Simulation summary

Calculations on Bi2O4Pd [#99] with HSE yield a calculated smallest direct band-gap energy E_g,dir of 1.73 eV.
With r2SCAN+rVV10, we obtain for AgBaF6 [#2] a calculated smallest direct band-gap energy E_g,dir of 0.77 eV.
Calculations on Au3Bi2Cs2K [#160] with r2SCAN+rVV10 yield a calculated smallest direct band-gap energy E_g,dir of 1.36 eV.
Calculations on Cs3NiO6 [#1] with r2SCAN+U yield a calculated smallest direct band-gap energy E_g,dir of 0.77 eV.